Computed values

| compound | space group | functional | result |
|---|---|---|---|
| Sc2CrH6 | Fm-3m | r²SCAN + spin-orbit coupling | valence spin splitting 0.00 meV; valence spin splitting coefficient α 0.00 eV Å; conduction spin splitting 0.00 meV; conduction spin splitting coefficient α 0.00 eV Å |
| C12H10Cu3N36O2 | P-1 | HSE06 | sizes of the largest moments within atomic spheres (Cu) 0.75 μB |
| Ni3Cu | R-3m | r2SCAN | unscreened plasma energy of free electrons 6.81 eV; least unscreened plasma energy over polarisations 6.40 eV; lowest plasmon 4.98 eV; width of clear window above plasmon 0.00 eV; plasmonic quality −ε1/ε2 at 633 nm 0.60; sunlight absorbed by an opaque piece 27 % |
| RbAg2ReBr8 | P-1 | r²SCAN+rVV10 | field gradient Vzz (Re) 9.53 ×10²¹ V/m²; field gradient's asymmetry (Re) 0.81; quadrupole coupling size (Re) 447 MHz; highest NQR line (Re) 122 MHz |
| Ta3Zn3C | Fd-3m | r2SCAN | states at the Fermi level per eV per atom of its element (Ta 5d) 0.57; states at the Fermi level per eV per atom of its element (Zn 3d) 0.012; states at the Fermi level per eV per atom of its element (C 2p) 0.074 |
| Cu2MnTe3 | P21/m | r²SCAN+rVV10 | sizes of spin moments (with spin-orbit coupling, Mn) 3.88 μB; net spin moment (with spin-orbit coupling) 3.52 μB per formula unit |
| BaCoRhP2 | I-4m2 | r2SCAN | largest spin moment within a sphere 1.14 μB |
| B2 VRu | - | r2SCAN | Curie temperature 456 K; mean field temperature 518 K; Curie Weiss temperature 518 K; magnon bandwidth 681 meV |